When Ca<sub>2</sub>PbSrBa<sub>4</sub>Se<sub>6</sub>S<sub>2</sub> (space group P1) is calculated with HSE06, the mean interatomic distance between lead and its 6 nearest neighbouring atoms is 3.105 Å.
We ran r²SCAN on Zr<sub>3</sub>Pb<sub>2</sub>SrF<sub>18</sub> (space group Immm) and found that its mean interatomic distance between lead and its 6 nearest neighbouring atoms is 2.450 Å.
We ran PBEsol on Pb<sub>3</sub>SnLi<sub>2</sub>Cl<sub>10</sub> (space group P1) and found that its mean interatomic distance between lead and its 6 nearest neighbouring atoms is 2.870 Å.
When Os<sub>2</sub>PbSnBa<sub>2</sub>O<sub>12</sub> (space group C2) is calculated with r²SCAN, the mean interatomic distance between lead and its 6 nearest neighbouring atoms is 2.313 Å and the mean interatomic distance between tin and its 6 nearest neighbouring atoms is 2.078 Å.